Computed values

1. CsAlSe$_{2}$ (Fd-3m): DFT-PBEsol (remark: doubtful) ε$_{∞}$ (isotropic average) 4.765, orientationally averaged refractive index in the long-wavelength limit 2.183
2. tetragonal BaTiO$_{3}$: DFT (LDA) (remark: doubtful) frequency of the lowest Γ-point optical mode (negative values denote imaginary frequencies) -73.68 cm-1, extraordinary minus ordinary refractive index -0.084 [expt.: size of the birefringence 0.073 (tetragonal, single crystal, 293 K, average of four crystals, optically negative)]